HISS run on O-site N dopant in a-InGaZnO4, site: O, original bonds: O–In 2.05 Å, O–In 2.06 Å, O–In 2.12 Å (remark: a learned potential made the glass; not checked against measurements, and a related check on crystals missed; one site in one model; includes a lasting rearrangement of the glass) finished: (+1/-1) thermodynamic transition level below the conduction band edge = 1.20 eV, (+1/-1) thermodynamic transition level above the valence band edge = 2.09 eV